First-principles data

Cu4HfTe4 (I-42m, tetragonal) by BEEF-vdW → theoretical band gap Eg 1.41 eV
Y3N2 (R-3m) by HSE06 → V/N 18.4 Å^3/atom
MgBeZn2O4 (I-42m, tetragonal) by SevenNet-l3i5 (machine-learned potential) → bulk modulus K 142 GPa
Mg2YAs2 (P-3m1, trigonal) by PET-OMat-S (machine-learned potential) → V/N 22.6 Å^3/atom
Zr2PtAl3 (P3m1) by PBEsol → ΔEf -0.30 eV/atom
CuIn4 (Pm-3m, cubic) by LAK (remark: doubtful) → N(E) within ~0.2 eV of EF 0.378 states/eV per atom
Li3TaSe4 (P-43m, cubic) by rMGGAC → electron effective mass m* 1.74 m0
TiNbGeC (P-3m1) by HSE06 → V/N 13.6 Å^3/atom
SrHN (I4mm, tetragonal) by TASK → electron effective mass m* 0.38 m0
CsRbCaH4 (I4mm, tetragonal) by HSE06 → theoretical band gap Eg 4.18 eV
Mg4IrAuIn2 (P-6m2, hexagonal) by HSE12s → N(E) within ~0.2 eV of EF 0.306 states/eV per atom
ZrNiAs (P63/mmc) by PBEsol → ΔEf -0.95 eV/atom
Cs2Sn2Br2Cl3I (Amm2, orthorhombic) by SevenNet-l3i5 (machine-learned potential) → ΔEf -1.37 eV/atom
InAlN2 (R3m, rhombohedral), (10-10) biaxial strain, ε = +1.6% by PBEsol → frequency of the lowest Γ-point optical mode (negative values denote imaginary frequencies) 137.5 1/cm, κl,avg (300 K) 72.16 W/(m·K), lattice thermal conductivity perpendicular to the c axis at 300 K 80.48 W/(m·K), lattice thermal conductivity parallel to c (300 K) 55.52 W/(m·K), mean κ_lat of the monoisotopic crystal at T = 300 K 72.84 W/(m·K)
Sn3GeO8 (R-3, rhombohedral) by PET-OMat-S (machine-learned potential) → max. Γ phonon freq. (computed cell) 638.0 1/cm, mixing energy relative to SnO2 and GeO2 in the Pa-3 structure 5.236 meV per atom
Sr3Ga2SnSi (Imm2, orthorhombic), shear strain of +2.25% between the [001] and [100] directions by PET-OMAD-S (machine-learned potential) (remark: without LO-TO splitting) → maximum zone-center phonon frequency (no LO-TO splitting) 276 1/cm